formula	symmetry	system	theory	remark	result
Cu2Ga2S3Te	No. 5	point defect Hg_Ga, 1 in every 8 substituted	PET-OMat-S (machine-learned potential)	-	substitution energy 1.24 eV
TaCr2	Fd-3m	Li substituting for Cr, 6.25% Li	optPBE-vdW	-	density of states within about 0.4 eV of the Fermi level 0.890 states/eV per atom
Sc4In3N7	R3	-	DFT (PBEsol)	-	elastic constant C13 102.7 GPa; elastic constant C33 384.0 GPa; elastic constant C44 108.9 GPa; Poisson's ratio (Hill average) 0.249
La8P4SeS2	C2/m	-	DFT (r2SCAN)	-	density 5.291 g/cm³; mean distance to the nearest neighbour 2.965 Å; lattice constant a 11.98 Å; lattice constant b 12.01 Å; lattice constant c 8.477 Å; β of the conventional cell 134.8 °
selenium(IV) oxide	No. 26	point defect Al_Se (site 2 of 2), 1 in every 8 substituted	rVV10	-	mean distance from the doped site to its 3 nearest neighbours 1.800 Å; change in volume per atom 5.645 %
RuRh2Pt	No. 139	-	BEEF-vdW	-	density of states within about 0.4 eV of the Fermi level 1.319 states/eV per atom
PtS2Cl2	C2/m	-	DFT (LDA)	doubtful: it includes the strain energy of another functional's geometry	formation energy -0.60 eV/atom
FePd2Ni5	Pbam	neutral Ni-on-Fe antisite, 32-atom cell, from the pure elements	DFT (r2SCAN)	-	formation energy 0.56 eV
Fe2Co2Pd	-	(101) film, about 11 Å thick (on the ordered crystal's own axes)	N12	-	density of states within about 0.2 eV of the Fermi level 0.884 states/eV per atom; spin polarisation near the Fermi level -59.53 %; largest spin moment on one atom 2.850 μB
Sc5Co	No. 12	(100) surface, 10.1-Å-thick slab	hybrid DFT (HSE06)	-	density of states within about 0.2 eV of the Fermi level 0.826 states/eV per atom
ZrNbNiP	P21/m	(010) surface, 3.6 Å film	TM	-	work function 3.46 eV
Sc6As2S	No. 12	(110) surface, 3.5-Å-thick slab	DFT (PBEsol)	-	density of states within about 0.2 eV of the Fermi level 1.477 states/eV per atom
Fe2Hf3Si4	No. 12	(010) surface, 3.9-Å-thick slab	HSEsol	doubtful: it includes the strain energy of another functional's geometry	surface energy 1.83 J/m2
BeHgZnS3	No. 44	(100) surface, 7.4-Å-thick slab	OFR2	doubtful: it includes the strain energy of another functional's geometry	surface energy 0.42 J/m2
vanadium monosulfide	No. 62	(010) surface, 6.3-Å-thick slab	hybrid DFT (HSE06)	-	work function 4.48 eV
W2SSeTe2	No. 156	point defect Bi_Se, 1 in every 4 substituted	DFT (LDA)	doubtful: it includes the strain energy of another functional's geometry	substitution energy 2.25 eV
TiPd2Zn	No. 139	vanadium substituting for Ti, 1 in every 8 substituted	DFT (r2SCAN)	doubtful: the average over energy may be far from the value at the Fermi level itself, and can even change the other way	density of states within about 0.4 eV of the Fermi level 0.515 states/eV per atom
Mo4ReS9Te	No. 8	two-dimensional crystal, layer count 1	DFT (LDA)	doubtful	work function 4.04 eV
Pd2AuSn	No. 123	point defect O_i⁰, simulation box of 32 atoms	AM05	-	density of states within about 0.4 eV of the Fermi level 0.410 states/eV per atom
Rb3PtO4	No. 139	point defect Rb_i⁰, simulation box of 32 atoms	BEEF-vdW	-	density of states within about 0.4 eV of the Fermi level 0.934 states/eV per atom
Ag3Al	No. 15	point defect Pd_Ag (next to 8 Ag and 4 Al), 1 in every 24 substituted	r2SCAN+SOC	-	density of states within about 0.4 eV of the Fermi level 0.282 states/eV per atom
CdZn3S2Se2	R3m	neutral Cd vacancy, 32-atom cell	DSH	doubtful: the moment doesn't fit the electron count, so bands are partly filled on this k-mesh	theoretical widest gap near the Fermi level 2.129 eV; theoretical gap between filled and empty levels 0.000 eV; net spin moment of the cell 0.749 μB; largest spin moment on one atom 0.272 μB
Sc5CoGa4	No. 123	(110) surface, 9.1-Å-thick slab	hybrid DFT (HSE06)	-	theoretical band gap 0.00 eV
Y3AsS2	Immm	(100) surface, 7.9 Å film	DFT (PBEsol)	-	work function 3.08 eV
Au5Ag6Ga	No. 71	-	DFT (PBEsol)	-	formation energy -0.07 eV/atom
ordered NbAs0.125P0.875	No. 1	-	hybrid DFT (HSE06)	-	theoretical widest gap near the Fermi level 0.221 eV; theoretical gap between filled and empty levels 0.221 eV
Co2Pt3Ni2	No. 160	point defect Au_Pt (next to 3 Ni and 9 Pt), 8.33% Au doping	DFT (PBEsol)	-	density of states within about 0.4 eV of the Fermi level 1.237 states/eV per atom; spin polarisation near the Fermi level -58.83 %; net spin moment of the cell 22.8 μB; largest spin moment on one atom 1.905 μB
ordered Cd0.5Hg0.5Te	No. 14	two-dimensional crystal, layer count 1	GAM	-	electron affinity 3.97 eV
GaFeN2	No. 115	-	PBEsol+SOC	-	density of states within about 0.4 eV of the Fermi level 0.662 states/eV per atom
Mg4IrCu2	-	(0001) film, about 14 Å thick (on the ordered crystal's own axes), with Al for the outermost Mg	optB88-vdW	-	density of states within about 0.2 eV of the Fermi level 0.447 states/eV per atom
BaMg	-	(101) surface slab, approximately 12 Å thick	hybrid DFT (HSE06)	-	density of states within about 0.2 eV of the Fermi level 0.831 states/eV per atom
Fe3Sn2Ge	P6/mmm	As substituting for Ge, 1 in 6	WC	not the ground state	density of states within about 0.4 eV of the Fermi level 0.865 states/eV per atom; spin polarisation near the Fermi level -27.02 %; net spin moment of the cell 35.64 μB; largest spin moment on one atom 2.060 μB